DFT results

DFT-r2SCAN gives the fcc Ir(111)/Ir(111) interface with 6.9 × 10¹⁴ H atoms/cm² between the two sides (lower layer first, close-packed directions parallel, aligned electrodes) (remark: an idealized interface) a net Bader charge per area of the H of -0.7 e/nm². DFT-r2SCAN gives the fcc Rh(111)/Rh(111) interface with 3.6 × 10¹⁴ H atoms/cm² between the two sides (lower layer first, close-packed directions parallel, aligned electrodes) (remark: an idealized interface) a net Bader charge per area of the H of -0.3 e/nm².